| compound | space group | theory | remark | E_f [eV per atom] |
|---|---|---|---|---|
| Cu5FCl4 | I4/mmm | PBEsol | - | -0.35 |
| zirconium platinum antimonide ZrPtSb | Pnma | r2SCAN | doubtful: it relaxed to a cell whose proportions differ from the given one's by over 8% | -0.84 |
| CoAsS | P21/c | PBEsol | - | -0.56 |
| MgNi5 intermetallic | Cmmm | rVV10 | - | -0.06 |
| vanadium sulfide VS2 | R-3m | LDA | doubtful: it includes the strain energy of another functional's geometry | -1.25 |
| CaBi4O6Br2 | I4/mmm | HSE06+D3(BJ) | - | -1.52 |
| Nb2FeNi9 intermetallic | P4/mmm | r2SCAN+rVV10 | doubtful: it includes the strain energy of another functional's geometry | -0.15 |
| Hg3Sn2Se5 | I4/mmm | PBEsol | - | -0.26 |